DFT results

1. AuIrNb$_{6}$ (space group Pm$\bar{3}$, no. 200): DFT (r2SCAN) niobium 4d density of states at the Fermi energy per eV per niobium atom 0.88, iridium 5d density of states at the Fermi energy per eV per iridium atom 0.37, gold 5d density of states at the Fermi energy per eV per gold atom 0.26
2. Ba5CaAu4 (space group C2/m): DFT (r2SCAN) barium 5d density of states at the Fermi energy per eV per barium atom 0.77, calcium 3d density of states at the Fermi energy per eV per calcium atom 0.30, gold 5d density of states at the Fermi energy per eV per gold atom 0.023
3. CoMgP (space group Pnma, no. 62): DFT (r2SCAN) cobalt 3d density of states at the Fermi energy per eV per cobalt atom 0.78, phosphorus 3p density of states at the Fermi energy per eV per phosphorus atom 0.31
4. NiYGe$_{2}$ (space group Cmcm, no. 63): DFT (r2SCAN) yttrium 4d density of states at the Fermi energy per eV per yttrium atom 0.47, nickel 3d density of states at the Fermi energy per eV per nickel atom 0.45, germanium 4s density of states at the Fermi energy per eV per germanium atom 0.057, germanium 4p density of states at the Fermi energy per eV per germanium atom 0.23
5. B2 PdSc: DFT (r2SCAN) scandium 3d density of states at the Fermi energy per eV per scandium atom 0.65, palladium 4d density of states at the Fermi energy per eV per palladium atom 0.18
6. BaNi3Al2 (space group P6/mmm): DFT (r2SCAN) barium 5d density of states at the Fermi energy per eV per barium atom 0.46, nickel 3d density of states at the Fermi energy per eV per nickel atom 0.30, aluminum 3p density of states at the Fermi energy per eV per aluminum atom 0.24
7. MnAuAl (space group P63/mmc): DFT (r2SCAN) manganese 3d density of states at the Fermi energy per eV per manganese atom 0.35, gold 5d density of states at the Fermi energy per eV per gold atom 0.060, aluminum 3p density of states at the Fermi energy per eV per aluminum atom 0.22
8. Rh$_{5}$GaS$_{8}$ (space group F$\bar{4}$3m, no. 216): DFT (r2SCAN) gallium 4s density of states at the Fermi energy per eV per gallium atom 0.010, gallium 4p density of states at the Fermi energy per eV per gallium atom 0.10, rhodium 4d density of states at the Fermi energy per eV per rhodium atom 0.78, sulfur 3p density of states at the Fermi energy per eV per sulfur atom 0.26
9. GeV$_{2}$S$_{4}$ (space group C2/m, no. 12): DFT (r2SCAN) germanium 4s density of states at the Fermi energy per eV per germanium atom 0.047, germanium 4p density of states at the Fermi energy per eV per germanium atom 0.026, vanadium 3d density of states at the Fermi energy per eV per vanadium atom 0.32, sulfur 3p density of states at the Fermi energy per eV per sulfur atom 0.057
10. Mn2Co4Ga2C (space group I4/mmm): DFT (r2SCAN) manganese 3d density of states at the Fermi energy per eV per manganese atom 0.26, cobalt 3d density of states at the Fermi energy per eV per cobalt atom 0.17, gallium 4s density of states at the Fermi energy per eV per gallium atom 0.025, gallium 4p density of states at the Fermi energy per eV per gallium atom 0.14, carbon 2p density of states at the Fermi energy per eV per carbon atom 0.13
11. GaRuLa$_{2}$ (space group P2$_{1}$/m, no. 11): DFT (r2SCAN) lanthanum 5d density of states at the Fermi energy per eV per lanthanum atom 0.71, lanthanum 4f density of states at the Fermi energy per eV per lanthanum atom 0.085, ruthenium 4d density of states at the Fermi energy per eV per ruthenium atom 0.51, gallium 4s density of states at the Fermi energy per eV per gallium atom 0.064, gallium 4p density of states at the Fermi energy per eV per gallium atom 0.57
12. PdAu8In2 (space group C2/m): DFT (r2SCAN) palladium 4d density of states at the Fermi energy per eV per palladium atom 0.36, gold 5d density of states at the Fermi energy per eV per gold atom 0.092, indium 5s density of states at the Fermi energy per eV per indium atom 0.15, indium 5p density of states at the Fermi energy per eV per indium atom 0.37